{"formula": "ZrIrPt2", "sg": "P4/mmm", "case": "Hf at the Zr position, 1 of 8 replaced", "xc": "SG4", "N(E) within ~0.4 eV of E_F [states/eV per atom]": 0.533}